1. Pd on AlGaAs2(110): r²SCAN with HSE06 band edges (remark: this method failed a lab check: a barrier's change between two contacts on one III–V crystal; this method failed a lab check: a barrier's change between two nitrides or other such compounds on Si or Ge) ΦBn 1.01 eV, ΦBp 0.728 eV